Computed values

Calculations on Ca3RhC4 (C2/m) with r²SCAN yield an RMS Fermi velocity v_F,rms of 4.40 10⁵ m/s, a plasma frequency ω_p along a of 2.22 eV, an ω_p,b of 2.68 eV and a c-axis plasma energy ħω_p of 2.54 eV.

Calculations on Ge3W5 (No. 140) with r²SCAN yield an RMS Fermi velocity v_F,rms of 3.50 10⁵ m/s, a plasma frequency ω_p along a of 3.32 eV, an ω_p,b of 3.32 eV and a c-axis plasma energy ħω_p of 3.19 eV.

Calculations on TiV3N4 (Pm-3m) with r²SCAN yield an RMS Fermi velocity v_F,rms of 2.00 10⁵ m/s, a plasma frequency ω_p along a of 2.42 eV, an ω_p,b of 2.42 eV and a c-axis plasma energy ħω_p of 2.42 eV.

Calculations on LiN4Ti4 (No. 87) with r²SCAN yield an RMS Fermi velocity v_F,rms of 4.78 10⁵ m/s, a plasma frequency ω_p along a of 3.58 eV, an ω_p,b of 3.58 eV and a c-axis plasma energy ħω_p of 5.82 eV.

Calculations on Ba2O9Ta3 (No. 164) with r²SCAN yield an RMS Fermi velocity v_F,rms of 6.00 10⁵ m/s, a plasma frequency ω_p along a of 3.41 eV, an ω_p,b of 3.41 eV and a c-axis plasma energy ħω_p of 3.36 eV.

With r²SCAN, we obtain for Si2Sr (No. 191) an RMS Fermi velocity v_F,rms of 7.38 10⁵ m/s, a plasma frequency ω_p along a of 6.89 eV, an ω_p,b of 6.89 eV and a c-axis plasma energy ħω_p of 3.30 eV.

With r²SCAN, we obtain for CaAu4Al2 (I4/mmm) an RMS Fermi velocity v_F,rms of 8.86 10⁵ m/s, a plasma frequency ω_p along a of 5.94 eV, an ω_p,b of 5.94 eV and a c-axis plasma energy ħω_p of 4.97 eV.

Calculations on PdSrTl2 (No. 63) with r²SCAN yield an RMS Fermi velocity v_F,rms of 6.02 10⁵ m/s, a plasma frequency ω_p along a of 4.88 eV, an ω_p,b of 3.94 eV and a c-axis plasma energy ħω_p of 4.48 eV.

With r²SCAN, we obtain for Nb2AuAl3 (P4/mmm) an RMS Fermi velocity v_F,rms of 5.72 10⁵ m/s, a plasma frequency ω_p along a of 4.09 eV, an ω_p,b of 4.09 eV and a c-axis plasma energy ħω_p of 4.90 eV.

With r²SCAN, we obtain for B3Zr2 (No. 63) an RMS Fermi velocity v_F,rms of 4.63 10⁵ m/s, a plasma frequency ω_p along a of 3.61 eV, an ω_p,b of 3.41 eV and a c-axis plasma energy ħω_p of 5.00 eV.

Calculations on SrMgGa4 (P6/mmm) with r²SCAN yield an RMS Fermi velocity v_F,rms of 8.79 10⁵ m/s, a plasma frequency ω_p along a of 7.32 eV, an ω_p,b of 7.32 eV and a c-axis plasma energy ħω_p of 4.69 eV.

With r²SCAN, we obtain for Al3CNb3 (No. 227) an RMS Fermi velocity v_F,rms of 3.14 10⁵ m/s, a plasma frequency ω_p along a of 2.55 eV, an ω_p,b of 2.55 eV and a c-axis plasma energy ħω_p of 2.55 eV.

Calculations on TaAl (P4/mmm) with r²SCAN yield an RMS Fermi velocity v_F,rms of 7.28 10⁵ m/s, a plasma frequency ω_p along a of 4.92 eV, an ω_p,b of 4.92 eV and a c-axis plasma energy ħω_p of 6.68 eV.

Calculations on Ba2Ta5O9 (P4/mmm) with r²SCAN yield an RMS Fermi velocity v_F,rms of 6.34 10⁵ m/s, a plasma frequency ω_p along a of 3.83 eV, an ω_p,b of 3.83 eV and a c-axis plasma energy ħω_p of 0.99 eV.

Calculations on Ni3Pd4 (R-3m) with r²SCAN yield an RMS Fermi velocity v_F,rms of 6.02 10⁵ m/s, a plasma frequency ω_p along a of 6.37 eV, an ω_p,b of 6.37 eV and a c-axis plasma energy ħω_p of 2.21 eV.

With r²SCAN, we obtain for CaIn5O8 (No. 166) an RMS Fermi velocity v_F,rms of 7.93 10⁵ m/s, a plasma frequency ω_p along a of 2.96 eV, an ω_p,b of 2.96 eV and a c-axis plasma energy ħω_p of 3.18 eV.

Calculations on beta-AlCo with r²SCAN yield an RMS Fermi velocity v_F,rms of 6.75 10⁵ m/s, a plasma frequency ω_p along a of 4.28 eV, an ω_p,b of 4.28 eV and a c-axis plasma energy ħω_p of 4.28 eV.

Calculations on Hf2Te (No. 12) with r²SCAN yield an RMS Fermi velocity v_F,rms of 2.67 10⁵ m/s, a plasma frequency ω_p along a of 1.58 eV, an ω_p,b of 2.88 eV and a c-axis plasma energy ħω_p of 1.68 eV.

Calculations on InSn3Y2 (No. 38) with r²SCAN yield an RMS Fermi velocity v_F,rms of 6.42 10⁵ m/s, a plasma frequency ω_p along a of 5.37 eV, an ω_p,b of 4.08 eV and a c-axis plasma energy ħω_p of 4.19 eV.

With r²SCAN, we obtain for C2GeTi3 (No. 194) an RMS Fermi velocity v_F,rms of 5.10 10⁵ m/s, a plasma frequency ω_p along a of 4.37 eV, an ω_p,b of 4.37 eV and a c-axis plasma energy ħω_p of 4.03 eV.

With r²SCAN, we obtain for B2CoMo2 (No. 71) an RMS Fermi velocity v_F,rms of 3.55 10⁵ m/s, a plasma frequency ω_p along a of 4.06 eV, an ω_p,b of 4.68 eV and a c-axis plasma energy ħω_p of 3.67 eV.

With r²SCAN, we obtain for NiPt2Ta (No. 59) an RMS Fermi velocity v_F,rms of 4.19 10⁵ m/s, a plasma frequency ω_p along a of 4.67 eV, an ω_p,b of 4.12 eV and a c-axis plasma energy ħω_p of 2.64 eV.

Calculations on MnP-type IrSi (Pnma) with r²SCAN yield an RMS Fermi velocity v_F,rms of 5.00 10⁵ m/s, a plasma frequency ω_p along a of 1.87 eV, an ω_p,b of 5.74 eV and a c-axis plasma energy ħω_p of 2.97 eV.

With r²SCAN, we obtain for CsPd4Sb12 (No. 204) an RMS Fermi velocity v_F,rms of 4.95 10⁵ m/s, a plasma frequency ω_p along a of 3.71 eV, an ω_p,b of 3.71 eV and a c-axis plasma energy ħω_p of 3.71 eV.